Q: What does HSE give for C on O's site next to Sc on Hf's site in monoclinic HfO2 (space group P21/c) (charge +1, spin 1, on the O site with 3 Hf at a mean 2.08 Å, about C1 symmetry, nucleus: O with 1 C at 1.32 Å, 1 Sc at 2.19 Å and 2 Hf at 2.32 to 2.76 Å, 1.32 Å from the atom with the most spin) (remark: the ground state is unsure)?
A: The p-orbital spin population in the atom's PAW sphere is 0.190 electrons.